First-principles data

Si2N2O, recoiling N atom, sinoite structure, axes c < b < a, bonded to 3 Si, 200-atom cell at 0 K, kicked about 3° off [010], 26° from pointing at a bonded neighbour, on a line that passes 0.6 Å from the N atom 2.8 Å ahead, one trajectory after a recoil of 27.1 eV
functional: r²SCAN molecular dynamics
PKA displacement at t = 26.37 fs: 2.05 angstrom
PKA displacement at t = 39.17 fs: 2.60 angstrom
PKA displacement at t = 59.35 fs: 2.81 angstrom
PKA displacement at t = 87.25 fs: 2.71 angstrom
PKA displacement at t = 131.74 fs: 2.37 angstrom
PKA displacement at t = 195.11 fs: 1.69 angstrom

aluminium fluoride, recoil event initiated on the aluminum sublattice, α-AlF3 structure, struck atom bonded to 6 F, 176-atom cell, T = 0 K, recoil about 3° off [11-20] and 38° off the nearest bond vector, passing 0.2 Å from the Al atom 4.8 Å ahead, one 61.6 eV recoil run
functional: r²SCAN molecular dynamics
PKA displacement at t = 406.91 fs: 2.67 angstrom
PKA displacement at t = 607.14 fs: 2.78 angstrom